Crystal & System & Method & Remark & Energy relative to the bulk rock salt (Fm-3m) phase and free H2O at 0 K [meV per cation] \\
\hline
a free-standing (210) film of 16 cation layers cut from rock salt (Fm-3m) MgO & 2×1 cell, with 4 H2O taken up on each face per 39 Å² cell & one-shot HSE06 on r²SCAN+rVV10 orbitals and geometries & not checked against measurements & -64.4 \\